Computed values

When a single Ir adatom at a close-packed step of Pt(100) is calculated with transition-state theory on RPBE with r2SCAN+rVV10's prefactor (remark: the same calculation in r2SCAN+rVV10 missed its lab check on barriers; the adatom is metastable, as it's lower once it enters or rearranges the surface; functionals disagree on its spin), the k_terrace per path for hopping (T = 25 °C) is 2.7e-09 s⁻¹, the k_terrace per path for hopping (T = 100 °C) is 4.4e-05 s⁻¹, the k_terrace per path for hopping (T = 250 °C) is 2.8 s⁻¹ and the k_terrace per path for hopping (T = 400 °C) is 1300 s⁻¹. We ran rev-vdW-DF2 on the reaction CHCHCHCH* → CHCHCCH* + H* on Hf/N-terminated HfN(100) (remark: not checked against measurements) and found that its reaction energy relative to isolated adsorbed species, without coadsorbate interactions is 0.56 eV. When the gas-phase protolysis ZrF4 + HBr → ZrBrF3 + HF is calculated with transition-state theory with Eckart tunneling on r2SCAN-D4//ωB97X-D3(BJ) (remark: the same calculation in ωB97M-V missed its lab check on rates), the log10 k_HPL at 100 °C (k in cm³/molecule/s) is -13.7, the log10 k_HPL at 200 °C (k in cm³/molecule/s) is -13.4, the log10 k_HPL at 300 °C (k in cm³/molecule/s) is -13.3 and the log10 k_HPL at 400 °C (k in cm³/molecule/s) is -13.1. We ran RPBE ΔSCF on r2SCAN+rVV10 geometries on an N atom (bonded to 2 C and Si) of intact adsorbed SiH3(NMe2) on (0001) surface of ruthenium with every fcc hollow occupied by one hydrogen atom (coverage 0.99 per nm²) (remark: not checked against measurements) and found that its core-level N 1s binding-energy shift (relative to N bonded to 2 C and Si in gaseous SiH3(NMe2), after adding the adsorbate-free surface's work function) is -0.91 eV. We ran LAK on r2SCAN geometries on an O atom (of a hydroxyl; neighbours In at 2.13 Å (which has 5 O), In at 2.14 Å (6 O); H at 0.977 Å; 0.98 Å from the defect) at interstitial H (charge +1; as a hydroxyl; nearest metals In at 2.6 Å, In at 2.8 Å, In at 2.8 Å, Ga at 3.3 Å and In at 3.6 Å) in amorphous In-Ga oxide (In:Ga = 2:1) (remark: such values missed their lab check; a learned potential made the glass) and found that its ¹⁷O quadrupolar coupling constant C_Q is 7.15 MHz and its quadrupolar asymmetry parameter η_Q is 0.63. We ran r2SCAN+rVV10 on the ligand transfer F* + HBr → Br* + HF, which hands Br to a top Hf atom (originally bonded to 6 F) on amorphous HfF4 (1.39 nm² cell) (remark: one site of one small amorphous model) and found that its zero-point energy contribution to the activation energy from the adsorbed state is -0.04 eV, its ΔZPE‡ (separated reactants → TS) is 0.01 eV, its ΔZPE of adsorption before reaction is 0.06 eV and its ZPE(separated products) − ZPE(separated reactants) is 0.06 eV. We ran PBEsol on HSE06 geometries on Fe substituting for Zr in monoclinic zirconium oxide (P21/c, #14) (charge -2, spin 2, about C1 symmetry, nucleus: Fe with 6 O at 2.09 to 2.34 Å, part of the defect and with the most spin) and found that its site spin magnetisation (Voronoi-cell integration) is 3.619 electrons. When an O–O defect pair (O_C–O_C) in 4H-carborundum (P63mc, #186) (4H polytype, charge -1, C1 symmetry, atom: the defect's O with the shorter distance to its nearest Si, with 3 Si as neighbours) is calculated with r2SCAN, the ω_E (stiffest axis, all other atoms clamped) is 750 cm⁻¹, the second-highest vibrational wavenumber from the single-atom partial Hessian (all other atoms frozen) is 514 cm⁻¹ and the ν̃_E (softest axis, all other atoms fixed) is 333 cm⁻¹. When the reactant complex of the gas-phase oxidative addition RhCp(CO) + HF → RhHCpF(CO) (singlet) is calculated with ωB97M-V//ωB97X-D3(BJ) (remark: not checked against measurements), the H_rel (298 K, separated reactants as zero) is -34.0 kJ mol⁻¹. When a La–Zr defect pair (La_Al–Zr_Al) in alpha-aluminium oxide (R-3c, #167) (in its lowest form at each charge) is calculated with DD-r2SCAN (remark: not checked against measurements), the charge-state transition level (+/0) referenced to the VBM is 7.24 eV, the pressure coefficient of the (+1/0) charge transition level with respect to the valence band edge is 12 meV/GPa and the d[E_C − ε(+1/0)]/dP is 38 meV/GPa. We ran rev-vdW-DF2//r2SCAN+rVV10 on the removal of one surface atom as SiCl4(g) on initially bare Si0.5Ge0.5(100)-p(2×2) with buckled dimers after adsorption of 8.2 Cl per nm² (1.23 nm² cell) (remark: not checked against measurements; a rebuilt layer, which a real surface needn't reach; an upper bound; one random arrangement of the alloy) and found that its energy of removal at the most favourable site found, using surface ligands where any are needed is 2.19 eV. We ran PBEsol on the band of the umbrella of SiH3 bonded to Si (one mode per cell) at the reacting site after the step Si2H6(g) → Si2H5* + H* (at two neighbouring top atoms (bare Si and bare Si)) on H-terminated Si(111) (apart from the reaction site) (1.2 nm² cell) (remark: the product may have lower forms) and found that its harmonic vibrational wavenumber ν̃ is 813 cm⁻¹.